TPSS gives Hf_Ta in TaRhAl2 intermetallic [P4/mmm, No. 123] (1 in 8) a DOS within ~0.4 eV of E_F of 0.330 states/eV per atom.
DFT-PBEsol predicts that neutral V_Cu (next to 12 Cu) in AgCu9 intermetallic [P4/m, No. 83] (30-atom cell) has a DOS within ~0.4 eV of E_F of 0.292 states/eV per atom.
rMS-RPBEl predicts that Zr_Hf in HfPd3 intermetallic [Pm-3m, No. 221] (1 in 8) (remark: doubtful: the average over energy may be far from the value at the Fermi level itself, and can even change the other way) has a DOS within ~0.4 eV of E_F of 0.480 states/eV per atom.
BEEF-vdW gives C substituting for N (site 1 of 2) in YHf2N3 [C2/m] (1 in 15) a DOS within ~0.4 eV of E_F of 0.232 states/eV per atom.
DFT (r2SCAN) gives Pt_Pd in MgPd2Cu intermetallic [P4/mmm, No. 123] (1 in 16) a DOS within ~0.4 eV of E_F of 0.245 states/eV per atom.
optB88-vdW+U predicts that Mn substituting for Cu in GdAgCu4 [F-43m] (1 in 16) has a DOS within ~0.4 eV of E_F of 0.472 states/eV per atom, a spin polarisation near the Fermi level of -8.22 %, a total spin magnetic moment of the cell of 32.38 Bohr magnetons and a largest atomic spin magnetic moment of 6.916 Bohr magnetons.
DFT-PBEsol gives neutral Vac_C (site 1 of 3) in C5NTi3V3 [P4/mmm, No. 123] (48-atom cell) a DOS within ~0.4 eV of E_F of 0.456 states/eV per atom, a spin polarisation near the Fermi level of 1.26 % and a largest atomic spin magnetic moment of 0.085 Bohr magnetons.
SCAN predicts that neutral La_Ca (site 1 of 2) in Ca3Mg4La intermetallic [P4/mmm, No. 123] (32-atom cell) has a DOS within ~0.4 eV of E_F of 0.890 states/eV per atom.